DFT results

* K1 La2 O6 Ru1 (No. 12): LAK (remark: not the ground state; doubtful: it includes the strain energy of another functional's geometry) enthalpy of formation -2.6 eV/atom
* Co1 Ir1 Nb1 Ru1 (No. 47), at 6 GPa: LDA calculated energy band gap 0.0 eV
* Hf1 N6 Na2 Zr3 (No. 8): MACE-MPA-0 (machine-learned potential) mean atomic volume 13 Å3/atom
* Al3 Ga2 In1 S3 Se3 (No. 157): MS2 (remark: doubtful: it includes the strain energy of another functional's geometry) mixing energy relative to GaAlSeS and InAlSeS in the P3m1 structure 1.534 meV per atom